Calculated properties

Q: What does r2SCAN+rVV10 give for a surface Co atom (bonded to 7 Si, and to Al of the adsorbate; 0.6 Å below the adsorbate-free surface's top heavy atom) beside reacted AlMe2Cl (split into CH3AlCl (on Co and Si) and CH3 (on Si)) on bare CoSi2(111), ending in a Si-Co-Si trilayer (coverage 0.91 per nm²) (remark: other products may be lower)?
A: The shortest bond length Co-Si is 2.26 Å, the longest bond length Co-Si is 2.34 Å and the bond length Co-Al (to the adsorbate) is 2.34 Å.